Simulation summary

## P2 adsorbed on θ-CuAl₂(001) with Al termination
rev-vdW-DF2 results
remark: the surface itself rearranges; some starts fell apart, so it may be short-lived
minimum adsorbate–surface P–Al distance: 2.32 Å
intra-adsorbate P–P bond length: 2.24 Å

## Zn-site-doped ZnO (P63mc, [Ga]/([Ga]+[Zn]) = 6.25%, N_Ga = 2.6×10²¹ cm⁻³), neutral dopants on a regular lattice, r2SCAN cell of the dopant-free crystal, SOC off
r2SCAN results
remark: the same calculation in HSE06 missed its lab check
rigid-band blue shift of the absorption edge of the undoped host at the same electron density: 1.998 eV
optical mass m_opt of the unperturbed host bands filled to the same electron concentration: 0.584 m₀
bare plasma frequency ωp of the pristine host under rigid-band n-type doping to the same carrier density: 2.50 eV